Calculated properties

a free-standing (111) film of 10 cation layers cut from polar orthorhombic (Pca21) ZrO2, polar axis c, with 1 × (F⁻ added on the positive face and O replaced by F on the negative face) per 46 Å² cell by r2SCAN on r2SCAN+rVV10 geometries (remark: not checked against measurements; the bare film is only metastable) -> energy of reaction of HF with the clean slab to give surface charges and H2O, per charge pair (negative if downhill) -4.039 eV
a-InGaZnO4 (low density, 5.24 g/cc), O atom (bonded to 1 Ga and 3 Zn; 3.16 Å from the defect) at an O vacancy with one H 2.4 Å away (charge -1; as H on metal; the missing O was bonded to 1 Ga and 2 Zn; the metals nearest to the vacant site are Zn at 1.5 Å, Ga at 1.6 Å, Zn at 1.6 Å, Zn at 3.5 Å and Ga at 3.6 Å) by LAK on r2SCAN geometries (remark: such values missed their lab check; a learned potential made the glass; metals trap two of the electrons, and in HSE06 such forms are almost never as stable as charge +1) -> ¹⁷O C_Q -1.89 MHz
interstitial O near the a-HfO2/a-InGaZn4O7 interface, d = 1.6 Å from interface 2 into the a-HfO2, bonded to 1 O (charge +2), bonded to 1 Hf, 1 In and 2 Zn (charge -2) by DFT-HSE06 (remark: one site in one model; its depth differs with its charge; this method missed its lab check) -> effective U for charge state +1 1.00 eV
AlSc (Pm-3m), Y diffusing by the vacancy mechanism, Sc-substitutional, in a pair with V_Sc, rich limits at Δμi = 0 or zero vacancy formation energy, whichever is reached first, without other compounds by optB86b-vdW on r2SCAN geometries (remark: the same calculation in r2SCAN missed its lab check; the whole cell distorts, so it may depend on the cell's size; an upper bound; diffusion in real samples may be far faster) -> activation energy of diffusion with equilibrium vacancies, Sc-rich 2.63 eV, activation energy of diffusion with equilibrium vacancies, Al-rich 1.68 eV
silicon monovacancy near the interface of HfO2 with the (001) face of silicon, 4.6 Å into the Si from interface 2, the lower (001) face of Si against HfO2, at a site bonded to 4 Si by DFT-HSE06 (remark: one site in one model; a nearby site is lower; a lower state of another sort isn't counted; the defect moves or rebonds away from this site; not converged with the cell's size; this method missed its lab check; includes rebonding) -> vertical trap level ET − EV(Si) for charge -1 → -2 1.26 eV, E_relax after vertical transition (-1 → -2) 0.28 eV, vertical trap level ET − EV(Si) for charge -2 → -1 0.77 eV, E_relax after vertical transition (-2 → -1) 0.21 eV, configuration-coordinate difference ΔQ between the -1 and -2 charge states 4.2 amu^½ Å
gaseous ZnMe2(thf), name: dimethyl(tetrahydrofuran)zinc by G0W0@ωB97X-D3(BJ)//ωB97X-D3(BJ) -> binding energy of the occupied level numbered 1 from the HOMO, degenerate sets counted once 8.9 eV
HfS2 (P-3m1) with 2.08% V substitution for Hf (3.1×10²⁰ cm⁻³), bulk layered host at its undoped r2SCAN+rVV10 lattice constants, regularly spaced neutral dopants, without spin-orbit effects by LAK on r2SCAN+rVV10 geometries (remark: not checked against measurements) -> relative conduction band velocity at EF assuming one electron per dopant (doped over undoped, with the dopant-array band-folding correction) 0.99, conduction-band unfolding weight at the nominal Fermi energy for one electron per impurity 87 %, relative V weight in conduction-band states at the one-electron-per-dopant filling level 1.6 %, projected weight of the undoped conduction band on the atom to be replaced, at the level one electron per dopant would reach 1.7 %
adsorbed SiClF3 on Co/Si-terminated CoSi2(110) by detailed balance with unit sticking on rev-vdW-DF2 (remark: this method missed its lab check on binding energies) -> log10 k_des (s⁻¹) at 200 °C 13.1, log10 k_des (s⁻¹) at 300 °C 13.5, log10 k_des (s⁻¹) at 400 °C 13.7
Sb substituting for Si at the coincidence interface of C54 TiSi2(001) with Ta-terminated WC-type TaN(0001), a single solute atom per 1.38 nm², 7:19 in-plane cell ratio, misoriented by 4.2°, TaN strained -1.2%/-1.8%, shortest axis taken as a and longest as c by DFT-PBEsol (remark: the same calculation in r2SCAN missed its lab check; an idealized interface, with no sites tried inside the TaN; the conductor would break within itself first) -> Rice-Wang embrittlement energy per solute atom, signed negative for embrittlers and positive for cohesion enhancers, solute ending up on the TiSi2 fracture surface -1.01 eV
cuprite (red copper oxide), H(i), M_tot = 0 μ_B at q = +1, M_tot = 1 μ_B at q = 0, metastable state at q = +1 by DFT-HSE06 (remark: such barriers missed their lab check, and real ones can be far lower) -> Eb,p (classical, CC diagram, q = 0 before capture) 0.12 eV, activation barrier for capture of a hole at charge 0, Marcus model 0.10 eV
bare Rh(111), band of the umbrella of CH3 bonded to Al (one mode per cell) at the reacting site after the step AlMe3 → AlMe2* + Me*, 1.0 nm² cell by r2SCAN+rVV10 (remark: not checked against measurements; the product may have lower forms) -> IR intensity per cell with the field normal to the surface 9.2 km/mol
a-In-Zn-O (cation ratio In:Zn = 2:1), O atom (bonded to 3 In and 1 Zn; 3.52 Å from the defect) at an O vacancy (charge 0; the missing O was bonded to 3 In; nearest metals In at 1.6 Å, In at 2.0 Å, In at 2.1 Å, Zn at 3.6 Å and Zn at 3.6 Å) by HSE06 on r2SCAN geometries (remark: such values missed their lab check; a learned potential made the glass) -> ¹⁷O C_Q 3.21 MHz
Ge (germanium), vanadium interstitial, at the measured lattice, charge +2, spin 3/2, about Td symmetry, nucleus: Ge with 4 Ge at 2.44 to 2.52 Å and 1 V at 2.58 Å, 2.58 Å from the atom with the most spin, mean of 4 alike by PBEsol on HSE06 geometries -> local spin population from Voronoi analysis 0.032 electrons
beta-trisilicon tetranitride, Mg(Si)–Ge(Si) center, charge -1, spin 1/2, about Cs symmetry, nucleus: Si with 4 N at 1.65 to 1.77 Å, 3.48 Å from the atom with the most spin, mean of 2 alike by r2SCAN on HSE06 geometries (remark: the isotropic part lacks core polarization) -> ²⁹Si a_iso 3.99 MHz, ²⁹Si dipolar hyperfine coupling T (A∥ = a_iso + 2T) -0.44 MHz
4H-SiC (P63mc), Cd on Si's site, 4H polytype, charge 0, spin 1, on the hexagonal site of Si, about Cs symmetry, nucleus: Si with 4 C at 1.83 to 1.90 Å, 1.83 Å from the atom with the most spin, mean of 2 alike by DFT-HSE06 -> local spin population from Voronoi analysis -0.001 electrons, s contribution to the site's PAW-sphere spin magnetisation -0.003 electrons, l = 1 component of the spin population in the atom's PAW sphere -0.006 electrons, d-orbital spin population in the atom's PAW sphere 0.006 electrons
In-Ga-Zn oxide (amorphous, 10:1:1 metal atomic ratio), In atom (bonded to 5 O; to 6 O without the defect; 2.13 Å from the defect) at an O vacancy (charge +2; the missing O was bonded to 4 In; nearest metals In at 2.1 Å, In at 2.2 Å, In at 2.5 Å, In at 2.6 Å and Zn at 3.4 Å) by DFT-r2SCAN (remark: not checked against measurements; a learned potential made the glass; without the cell's charged background, about 0.2 eV higher per unit of positive charge; with the core hole its sign may differ) -> initial-state In 1s core-level shift (CLS) from the mean In binding energy in the defect-free film 0.11 eV, defect-induced initial-state shift in the In 1s binding energy of the same atom 0.30 eV
NiSi2 (nickel disilicide) (Fm-3m), Y(Ni) by PBEsol on r2SCAN geometries (remark: not checked against measurements) -> heat of solution of yttrium (references: bulk Y and bulk Ni) 4.47 eV
w-Al0.67Sc0.33N(0001) capacitor (Mo(110) electrodes, shorted, V = 0), 8 cation planes thick, ordered alloy with zigzag chains of the rarer cation, bcc Mo strained to fit the film, abrupt single-domain model, with Sc in place of all the outermost cations at its top interface, polarized away from the top interface, planes counted from the interface that the polarization points away from by r2SCAN+rVV10 (remark: not checked against measurements) -> local density of states at the Fermi energy in cation plane 7 0.013 per eV per cation, local density of states at the Fermi energy in cation plane 8 0.061 per eV per cation
a-Ga-Zn-O (cation ratio Ga:Zn = 2:1), Ga atom (neighbours O at 1.83, 1.85 and 1.94 Å; H at 1.58 Å; nearest metal Ga at 2.95 Å; 1.58 Å from the defect) at interstitial H (charge -1; as H on metal; nearest metals Ga at 1.6 Å, Zn at 2.1 Å, Zn at 2.8 Å, Ga at 2.9 Å and Zn at 3.5 Å) by r2SCAN ΔSCF (remark: not checked against measurements; a learned potential made the glass; usually not the lowest form at this charge; includes a lasting rearrangement of the glass; without the cell's charged background, about 0.2 eV higher per unit of positive charge) -> ΔBE(Ga 2p) relative to the Ga mean in the defect-free film -0.22 eV
a-In-Zn-O (cation ratio In:Zn = 5:1), O atom (bonded to 3 In and 1 Zn at 1.98 to 2.28 Å), non-defective cell, melt-quench realization 5 by HSE06 on r2SCAN geometries (remark: such values missed their lab check; a learned potential made the glass) -> ¹⁷O C_Q 1.67 MHz
bixbyite yttrium sesquioxide, V(Y)–N(O) center, charge +1, spin 1/2, on the Y site with 6 O at a mean 2.28 Å, about C1 symmetry, nucleus: Y with 6 O at 2.22 to 2.43 Å, 3.62 Å from the atom with the most spin by DFT-HSE06 (remark: the isotropic part lacks core polarization) -> ⁸⁹Y hyperfine A-tensor eigenvalue of smallest magnitude 1.11 MHz, intermediate-magnitude principal component of A(⁸⁹Y) 1.31 MHz, largest-magnitude principal value of the ⁸⁹Y hyperfine tensor 1.36 MHz
m-hafnium(IV) oxide, H(i)–Ti(Hf) center, M_tot = 1 μ_B at q = 0, M_tot = 0 μ_B at q = -1, metastable state at q = 0 by DD-r2SCAN (remark: one charge is never the lowest (negative U); a lower electronic state was found; one vibration describes it poorly; the host also self-traps holes; such values missed their lab check) -> emission linewidth at 0 K for hole capture by the -1 charge state 0.55 eV
NiAl(110) surface carrying 13.0 adsorbed nitrogen atoms per nm², with no adsorbates beforehand, 0.92 nm^2 surface supercell by rev-vdW-DF2//r2SCAN+rVV10 (remark: a rebuilt layer, which a real surface needn't reach; its electronic state is in doubt; r2SCAN+rVV10 missed its lab check on level shifts; r2SCAN+rVV10's magnetism here may be an artefact) -> modification-induced work function change, ΔΦ -0.59 eV
clean (111) surface of aluminum, Al atom (in CH3Al; bonded to C, and to 3 Al of the surface) of the adsorbed product of the step AlMe2* → AlMe* + Me* (earlier: AlMe3 monomer dissociates at its bond to Me), 0.91 nm⁻² coverage by RPBE ΔSCF on r2SCAN+rVV10 geometries (remark: its lab check passed, but had no case like this; the product may have lower forms) -> Al 2p3/2 core-level binding energy relative to EF (calibrated against one experimental peak) 72.48 eV, Al 2p3/2 binding energy shift relative to the substrate peak -0.16 eV